Simulation summary

Formula	Symmetry	Method	Remark	Result
B3GaAs4	P3m1, No. 156	hybrid DFT (HSE06)	doubtful: it includes the strain energy of another functional's geometry	heat of formation -0.02 eV/atom
In2MnZnF6	Fm-3m, No. 225	DFT-PBEsol	-	polycrystalline shear modulus in the Voigt-Reuss-Hill approximation 23.74 GPa; isotropic Young's modulus in the Voigt–Reuss–Hill (VRH) scheme 64.75 GPa; elastic tensor component C11 117.6 GPa; elastic tensor component C12 59.69 GPa; elastic tensor component C44 20.80 GPa; largest on-site spin moment 4.326 μB
Al5Y	P4/mmm, No. 123	DFT (r2SCAN)	-	calculated Eg 0.00 eV
PtNiSi2	Pmn21	MACE-MPA-0 (machine-learned potential)	-	volume 13.8 Å³/atom